Calculated properties

Task: estimate the PBEsol+DMFT result for CoCdCsH₆ [P312, no. 149].
Answer: largest screened d-shell local moment in the paramagnetic phase 0.000 μ_B and largest equal-time local magnetic moment of any d shell 1.187 μ_B

Q: What does PBEsol+D3 give for Bi₂Ca₂SrBaO [I4mm, no. 107]?
A: The calculated bandgap is 0.56 eV.

Task: estimate the TPSSh result for ilmenite-type ZnSiO₃ [R-3, no. 148].
Answer: calculated minimum direct energy gap 5.337 eV

Q: What does SG4 give for CdPt₅Si [P4/mmm, no. 123]?
A: The bulk elastic modulus is 228 GPa.

Task: estimate the r2SCAN meta-GGA result for ScInK₂I₆ [R3, no. 146].
Answer: calculated minimum direct energy gap 2.170 eV

Q: What does PET-OMat-S (machine-learned potential) give for MoTa₂Ti [Fm-3m, no. 225]?
A: The Debye temperature (elastic) is 231.1 K.

Task: estimate the SevenNet-l3i5 (machine-learned potential) result for Zr₄B₂SbS [P-6m2, no. 187].
Answer: C44 79.21 GPa, νH 0.297, aggregate compressional wave velocity VP 5.819 km/s, polycrystalline shear wave velocity 3.125 km/s and Debye temperature (elastic) 397.7 K

Q: What does HSE06 hybrid DFT give for TlNO₂ [P3₁21, no. 152] ((0001) plane strained biaxially by -1.2%)?
A: The volume is 17.3 Å3/atom.

Task: estimate the HSE06 hybrid DFT result for SnIrCoMg [F-43m, no. 216].
Answer: calculated bandgap 0.00 eV

Task: estimate the r2SCAN meta-GGA result for Zn₈Si [I4/mmm, no. 139].
Answer: volume 14.5 Å3/atom

Task: estimate the CHGNet 0.3.0 (machine-learned potential) result for BiFe₂O [I4₁/amd, no. 141].
Answer: bulk elastic modulus 119 GPa

Q: What does WC give for TaRuGe [P-6m2]?
A: The formation enthalpy is -0.34 eV atom⁻¹.